First-principles data

We ran HSE on a substitutional Pt impurity in Ge (at the measured lattice, charge +1, spin 1/2, about C3v symmetry, nucleus: Pt with 4 Ge at 2.41 Å, part of the defect and with the most spin) (remark: transition-metal guests' couplings missed their lab check; sensitive to the k-mesh; rough, as it's sensitive to the k-mesh; the orbital term is left out, and may be large) and found that its b(¹⁹⁵Pt) (A∥ = a_iso + 2b) is 256 MHz.